Calculated properties

compound, symmetry, theory, calculated band-gap energy [eV]
Sr3V4O12, Im-3m, r²SCAN, 0.00